Computed values

When delafossite CuLaO2 (biaxially strained by -3% in the (11-20) plane) is calculated with HSE06, the c is 16.52 Å, the mass density is 5.568 g cm⁻³, the mean NN distance is 1.930 Å, the shortest Cu nearest-neighbour distance is 1.779 Å, the distance from copper to the furthest atom in its first coordination sphere is 1.779 Å and the strain component in the direction normal to (11-20) is 2.747 %. When unstrained CuLaO2 (delafossite, R-3m) is measured, a = 3.833, c = 17.092 Å.

We ran r²SCAN on Pt5CuP (P4/mmm) (+2.4% uniaxial strain along [100]) and found that its c is 6.902 Å, its mass density is 16.99 g cm⁻³, its mean NN distance is 2.518 Å, its shortest Cu nearest-neighbour distance is 2.754 Å, its distance from copper to the furthest atom in its first coordination sphere is 2.814 Å and its average Poisson strain is -0.924 %.

When CrHf6Sn2 (P-62m) (biaxially strained by +3.6% in the (10-10) plane) is calculated with r²SCAN, the c is 3.613 Å, the mass density is 11.65 g cm⁻³, the mean NN distance is 2.797 Å, the shortest Cr nearest-neighbour distance is 2.575 Å, the distance from chromium to the furthest atom in its first coordination sphere is 2.652 Å and the strain component in the direction normal to (10-10) is -3.732 %.

We ran HSE06 on La2LuO9Y3 (P3m1) (biaxially strained by +1.6% in the (10-10) plane) and found that its c is 18.09 Å, its mass density is 6.601 g cm⁻³, its mean NN distance is 2.288 Å, its shortest O nearest-neighbour distance is 2.214 Å, its distance from oxygen to the furthest atom in its first coordination sphere is 3.206 Å and its strain component in the direction normal to (10-10) is -1.924 %.